compound	system	theory	remark	q(EF = E_VBM), 4H-SiC [e]	stable charge state at the CBM of 4H-SiC [e]
substitutional P on the Si site with added H near the SiO2/4H-SiC{0001} interface	5.8 Å from the SiO2/4H-SiC(0001) Si-face interface (interface 1), on the 4H-SiC side	r2SCAN	one site in one model; shallow levels aren't counted; the passivant doesn't stay bonded at the defect	2	0.00